SevenNet-0 (machine-learned potential) predicts that InGa6Sb5As2 (R3m) ((0001) biaxial strain, ε = -1.5%) has a volume of 28.5 Å³/atom.